DFT results

Task: estimate the DFT (r2SCAN) result for LaMg9Pt2 (space group No. 141).
Answer: ε′(633 nm) -13 and imaginary part of the relative permittivity at 633 nm 14

Task: estimate the r2SCAN+U shifted to the HSE06 gap result for Y2Mo2O7 (space group No. 88).
Answer: ordinary refractive index at 589 nm 2.28 and index of refraction for c-polarized light (589 nm) 2.25